[DFT-r2SCAN] CaCdZn₂S₄ [No. 38], under uniaxial strain of +1.5% in the [100] direction, other dimensions fixed (remark: without LO-TO splitting): highest phonon wavenumber at q = 0 (without LO–TO splitting) = 315 cm^-1